Simulation summary

With DD-PBE0 on HSE06 geometries, we obtain for a W-on-Ga substitution in ZB gallium(III) arsenide (charge +1, spin 1, about Td symmetry, nucleus: As with 4 Ga at 2.45 to 2.46 Å, 6.18 Å from the atom with the most spin, mean of 12 alike) a quadrupole coupling eQVzz/h of ⁷⁵As of 12.0 MHz and a net spin on the atom (in its Voronoi cell) of 0.003 electrons.